First-principles data

Within r²SCAN+rVV10//rev-vdW-DF2, CH₃NHCH₂ on Rh(111) (remark: the same calculation in rev-vdW-DF2 missed its lab check; the slab's lower magnetic state isn't used) is found to have a formation energy relative to CH₄(g), NH₃(g) and H₂(g) of 0.91 eV. A Zn atom (bonded to 5 O; 2.96 Å from the defect) at interstitial H (charge +1; as a hydroxyl; nearest metals Zn at 2.3 Å, In at 2.5 Å, In at 2.6 Å, Ga at 2.8 Å and Zn at 3.0 Å) in InGaZnO₄ in the amorphous phase was studied in HSE06 on r²SCAN geometries (remark: such values missed their lab check; a learned potential made the glass), where its C_Q (e²qQ/h) of ⁶⁷Zn equals -23.8 MHz. Within PBE0-D3(BJ)//ωB97X-D3(BJ), the gas-phase dissociative electron attachment e⁻ + InEtCl → InEt⁻ + Cl (remark: not checked against measurements) is found to have a thermochemical onset at 0 K of 2.69 eV. Within scalar-relativistic MP2, the B + N system (two neutral atoms in free space) (lowest-lying state found, central collision (b = 0), energy in the centre-of-mass frame) (remark: not checked against measurements) is found to have a distance of closest approach at 1 eV of 0.981 Å, a distance of closest approach at 3 eV of 0.943 Å, a distance of closest approach at 10 eV of 0.856 Å, a distance of closest approach at 30 eV of 0.724 Å, a distance of closest approach at 100 eV of 0.521 Å and a distance of closest approach at 300 eV of 0.331 Å. A La vacancy next to a H interstitial defect in hexagonal La₂O₃ (charge -2, atom: O with 1 H at 0.97 Å and 3 La at 2.52 to 2.55 Å, 1.0 Å from the defect) was studied in HSE06 ΔSCF on r²SCAN geometries (remark: such values missed their lab check), where its O 1s binding energy shift with respect to the corresponding site in the pristine bulk equals 1.91 eV and its O 1s core-level shift with respect to the site-averaged pristine bulk value equals 2.04 eV. A surface O atom (bonded to 3 Mo, and to Hf of the adsorbate; 0.2 Å above the adsorbate-free surface's top heavy atom; one of 2 alike) beside reacted HfCp(NMe2)3 (split into C9H17HfN2 (on Mo and O) and C2H6N (on Mo)) on Mo(110), with half a layer of O in threefold hollows (2×1) (coverage 0.89 per nm²) was studied in r²SCAN+rVV10 (remark: other products may be lower), where its shortest O-Mo bond distance equals 2.07 Å, its d_max(O–Mo) equals 2.15 Å and its substrate–adsorbate bond distance d(O–Hf) equals 2.19 Å. O migration by the interstitial mechanism in Ti2AlC (P63/mmc) was studied in RPBE on rescaled r²SCAN geometries (remark: not checked against measurements; reaching this path from the most stable site may cost more), where its migration barrier for 3D diffusion without ZPE correction equals 4.11 eV and its ZPE-corrected 3D migration barrier (ZPE from r2SCAN) equals 4.12 eV. Within PBEsol on HSE06 geometries, substitutional C next to a C interstitial defect in Si (charge state 0, spin state S = 1, symmetry close to D_2d) is found to have a total carbon spin population of 0.94 electrons and a total silicon spin population of 1.06 electrons. Within r²SCAN+rVV10//rev-vdW-DF2, the (310) CoSi₂ surface (Fm3̄m, #225) (remark: not checked against measurements) is found to have a work function Φ of 4.69 eV. Measurements on CoSi2 (Fm-3m) find a work function of 4.4 eV (approximate mid-value of reported values). Within r²SCAN-D4//ωB97X-D3(BJ), the reaction Sb(SH)₃(g) + e⁻ → Sb(SH)₂(g) + SH⁻(g) (remark: not checked against measurements) is found to have a thermochemical onset at 0 K of 0.27 eV. wz-Al₀.₆₇Sc₀.₃₃N with a cation-site B concentration of 8.33% ((0001) film, -1% biaxial strain, one Al₂₈Sc₁₆B₄N₄₈ SQS) was studied in r²SCAN (remark: the same calculation in r2SCAN+rVV10 missed its lab check), where its basal-plane high-frequency permittivity ε_∞,11, 3 ∥ c equals 5.08 and its electronic dielectric constant along [0001] equals 5.29. The reaction Ru(tmm)(CO)3 → Ru(tmm)(CO)2* + CO (Ru(tmm)(CO)3 = tricarbonyl(trimethylenemethane)ruthenium) at a full inhibitor layer of butanoic acid (bound by nPrCOOH + OH* → C4H7O2* + H2O; 3.4 per nm²), less one molecule per cell, on amorphous SiO2 with 4.1 OH per nm² (1.45 nm² cell, gas at 10 Pa) was studied in transition-state theory on r²SCAN+rVV10 (remark: not checked against measurements; an unconfirmed saddle; one patch of a glass that a learned potential made; the slab has a lower form; with estimated vibrations), where its log10 of the net turnover frequency in s⁻¹ at 150 °C, neglecting competing reactions equals -15.2, its log10 of the net turnover frequency in s⁻¹ at 250 °C, neglecting competing reactions equals -12.6 and its log10 of the net turnover frequency in s⁻¹ at 350 °C, neglecting competing reactions equals -10.8. the gas-phase reaction Mo(C2Me2)(CO)5 → Mo(CO)5 + butyne (C2Me2: 2-butyne, butyne: 2-butyne) was studied in ωB97M(2)//PBE0-D3(BJ) (remark: this method missed its lab check), where its bond-breaking enthalpy at 298 K equals 118.5 kJ mol⁻¹. W diffusing interstitially in MoSi₂ (I4/mmm, #139) was studied in r²SCAN, where its Bader charge on W at the saddle point equals -0.95 e, its magnetic moment of W at the transition state equals 0.0 μB, its transition-state relaxation volume equals 29.3 Å3, its minimum W-Si distance at the transition state equals 2.15 Å and its minimum W-Mo distance at the transition state equals 2.47 Å. Within PBE0-D3(BJ)//ωB97X-D3(BJ), the gas-phase dissociative ionization e⁻ + NiCp(allyl) → NiCp + allyl⁺ + 2 e⁻ (remark: not checked against measurements) is found to have a thermochemical onset at 0 K of 11.07 eV. Within RPBE//r²SCAN+rVV10, bis(cyclopentadienyl)ruthenium adsorbed on bare Pt(111) (1.07 nm² cell) (remark: not checked against measurements; crowded by its periodic images; its electronic state is in doubt; the adsorbed molecule has a nearly broken bond) is found to have an adsorption energy of the intact molecule, negative when bound of 0.55 eV. Within a collision-limit estimate on PBE0-D3(BJ) with Lindemann falloff, the gas-phase reaction Al(N(CH3)2)2(dmap) → Al(CH3NCH2CH(CH3)O)(N(CH3)2)2 + CH3 (dmap: 1-dimethylamino-2-propoxide) (remark: not checked against measurements) is found to have a log10 of the upper-bound first-order rate constant (s⁻¹) at 300 °C under 100 Pa of N₂ of -7.1. the aqueous equilibrium [SiO(OH)3]⁻ + C3H4O4 ⇌ [Si(C3H2O4)(OH)3]⁻ + H2O (ligand, in any protonation state: malonate) was studied in ωB97M-V/SMD//B3LYP-D4 with 12 explicit outer waters (remark: not checked against measurements, and ωB97M-V/SMD's mean absolute error on binding constants is 1.8 log units), where its logarithm of the equilibrium constant (log_10 K) at 25 °C equals 2.6 and its standard Gibbs free energy of reaction at 25 °C equals -15.0 kJ mol⁻¹. Within RPBE//r²SCAN+rVV10, the reaction Sc(NMe2)2* + F* → Sc vacancy + ScF(NMe2)2(g) at a top Sc atom (originally bonded to 5 F) on (100) ScF₃ at the fivefold site (cell area 1.62 nm²) (remark: not checked against measurements; a state may be metastable; the vacancy's form may be peculiar to r2SCAN+rVV10) is found to have a ΔE_des of the etch product of 3.17 eV. HfO₂, polar orthorhombic phase (Pca21) (coherently strained (101) film, +1% biaxial, single ferroelectric domain, 1-axis long, 3-axis parallel to the fluorite-referenced polarization) was studied in PBEsol (remark: not checked against measurements), where its elastic modulus C44 equals 88 GPa, its elastic modulus C55 equals 86 GPa and its elastic modulus C66 equals 127 GPa. HfO₂ with the monoclinic P21/c structure, Ba acceptors on 3.12% of the cation sublattice, O-site vacancies (1.56%) providing charge compensation (polar-phase (001) in-plane lattice, ε_∥ = -2%, this phase in its lowest-energy epitaxial orientation, single quasirandom Hf₃₁BaO₆₃ supercell) was studied in r²SCAN (remark: not checked against measurements), where its shortest cell edge in the pseudocubic setting equals 4.932 Å, its pseudocubic lattice parameter b_pc, with a_pc ≤ b_pc ≤ c_pc equals 5.164 Å and its longest pseudocubic axis equals 5.370 Å. amorphous SiO₂ with one added Sn atom (charge +1, Fermi level at the gap centre, ⟨lowest-energy site⟩ averaged over the simulation cells) was studied in HSE06 on r²SCAN geometries (remark: not checked against measurements; a learned potential made the glass), where its solution energy relative to a free Sn atom equals -1.07 eV. Within HSE06, V_O defect in amorphous In-Ga oxide, In/Ga = 1/1 (mean over samples, E_F = E_c, versus ½O₂) (remark: a learned potential made the glass; not checked against measurements) is found to have an E_f + E_m (lowest formation energy, long-range migration barrier), q = +2 of 3.36 eV. the gas-phase reaction Hf(NMe2)3(NEtMe) → Hf(NMe2)3 + NEtMe was studied in a collision-limit estimate on CCSD(T)//PBE0-D3(BJ) (remark: not checked against measurements), where its upper-bound log10 k(p→∞) at 200 °C, with k in s⁻¹ equals -24.0, its upper-bound log10 k(p→∞) at 300 °C, with k in s⁻¹ equals -16.4 and its upper-bound log10 k(p→∞) at 400 °C, with k in s⁻¹ equals -11.0. an unsupported 5-cation-layer ZrO₂ (111) slab cleaved from the monoclinic P21/c phase (1 H₂O adsorbed on each surface per 49 Å² cell) was studied in r²SCAN+rVV10 (remark: not checked against measurements), where its layer-averaged bond length for cation layer 1 (layer 1 outermost, both faces averaged) equals 2.127 Å, its layer-averaged bond length for cation layer 2 (layer 1 outermost, both faces averaged) equals 2.137 Å and its layer-averaged bond length for cation layer 3 (layer 1 outermost, both faces averaged) equals 2.141 Å. the gas-phase ion-pair formation e⁻ + AlCl3(py) → AlCl3⁻ + pyridine⁺ + e⁻ (py: pyridine) was studied in B2GP-PLYP-D3(BJ)//ωB97X-D3(BJ) (remark: not checked against measurements), where its thermochemical onset at 0 K equals 9.61 eV. OH-covered bixbyite-type In₂O₃(111) with 3.4 nm⁻² bridge-bonded OH, after one-for-one F-for-OH exchange of 2.3 OH nm⁻² (cell area 1.78 nm²) was studied in r²SCAN+rVV10, where its number of severed backbonds in the slab cell equals 0.0. boron occupying interstitial sites at the (110) twin boundary of MnP-structured NiSi (solute coverage of 1.47 nm⁻²) was studied in PBEsol + Landauer transport (remark: the same calculation in r2SCAN missed its lab check on pure metals' clean boundaries; may not be converged), where its segregation-induced change in GB specific resistance equals 0.040 fΩ m², its resistance–area product (RA) equals 1.19 fΩ m², its average electron reflection coefficient equals 42.4 % and its Landauer–Büttiker conductance per unit area equals 0.3556 ×10¹⁵ S/m². Within r²SCAN, S at the coincidence interface of Ir(111) with Ta-terminated WC-type TaN(0001) (one solute atom per 1.02 nm², matched at 16:13 surface cells, rotated by 13.9°, TaN strained by 2.7% and 2.7%) (remark: not checked against measurements; an idealized interface, with no sites tried inside the TaN) is found to have an energy change on moving the solute from a substitutional site in bulk Ir to the most stable segregation site of -1.10 eV. Within HSE06 on r²SCAN+rVV10 geometries, a free-standing (110) slab of tetragonal (P42/nmc) Hf₀.₅Zr₀.₅O₂ with 6 cation layers (Miller indices referred to a 3.6 × 3.6 × 5.2 Å cell, alternating Hf and Zr planes, 2 O each replaced by 2 F per surface per 26 Å² cell) (remark: not checked against measurements; it may have no barrier to the lower form; only metastable) is found to have a surface energy (mean of both faces, relative to the crystal and free HF and H2O at 0 K) of -1.36 J m-2, an energy above the monoclinic bulk (space group P21/c), with HF and H₂O referenced to the free molecules at 0 K of -247.2 meV per cation, a ΔE per O → 2 F exchange vs. the bare slab (HF in, H₂O out, negative if favorable) of -2.598 eV, a magnitude of the vacuum potential step across the slab of 0.00 eV and an IE shift vs. bare film (from bulk E_v, avg. of both faces) of 0.20 eV. the La + Au system (two neutral atoms in free space) (lowest-energy state found, classical scattering from the repulsive branch, as a function of c.m. collision energy) was studied in scalar-relativistic PBE0 (remark: not checked against measurements), where its diffusion cross section at 100 eV equals 5.68 Å², its diffusion cross section at 300 eV equals 3.82 Å², its diffusion cross section at 1000 eV equals 2.28 Å² and its diffusion cross section at 3000 eV equals 1.29 Å². Ni on Sn's site in rutile SnO2 (P42/mnm) (neutral, 1e20 defects/cm³, 300 K, relaxation-time approximation) was studied in HSE06 (partly with r²SCAN force constants) + T-matrix and Boltzmann transport (remark: the same calculation in r2SCAN missed its lab check), where its cut-off frequency below which phonon modes account for 50% of the lattice heat conduction equals 2.7 THz and its phonon mean free path at 50% cumulative thermal conductivity equals 91 nm.